Computed values

## monoclinic ZrO2 (P21/c), Mo on Zr's site, charge -1, spin 3/2, about C1 symmetry, nucleus: Mo with 6 O at 2.03 to 2.25 Å, part of the defect and with the most spin
DD-PBE0 on HSE06 geometries results
remark: transition-metal guests' couplings missed their lab check; the orbital term is left out, and may be large
⁹⁵Mo Fermi contact coupling: 91.8 MHz
anisotropic ⁹⁵Mo hyperfine constant b (A∥ = a + 2b): -2.10 MHz